| Formula | Symmetry | Theory | Nearest-neighbour Ru–Ru distance [Å] | Nearest-neighbour Ru–Zn distance [Å] | Nearest-neighbour Y–Ru distance [Å] |
|---|---|---|---|---|---|
| orthorhombic Y₂Ru₂Zn | Immm | r2SCAN | 2.47 | 2.63 | 2.91 |